Computed values

Calculations on monoclinic ordered InP0.6As0.4 (100) [C2] (18.8 Å film) with GGA-PBEsol yield a surface energy γ of 0.85 J m-2.
With r²SCAN, we obtain for tetragonal ordered Cs0.5Rb0.5CuF3 [I422] a Voigt–Reuss–Hill shear modulus of 21.45 GPa, an E_VRH of 54.28 GPa, an E_mix (ref. CsCuF3 and RbCuF3, both I4/mcm) of 9.788 meV/atom, a Poisson's ratio from the Hill-averaged bulk and shear moduli of 0.265, a longitudinal wave velocity of the polycrystalline aggregate of 3.673 km/s and a polycrystalline shear wave velocity of 2.076 km/s.
With GGA-PBEsol, we obtain for the neutral tellurium vacancy (V_{Te}) in a sheet of TeSe2 (36-atom cell, Se-rich) (remark: doubtful) a defect formation energy of 3.30 eV.
With MS-B86bl, we obtain for Zr3Au [P4/mmm] (remark: doubtful: it includes the strain energy of another functional's geometry) a formation energy per atom of -0.36 eV atom⁻¹.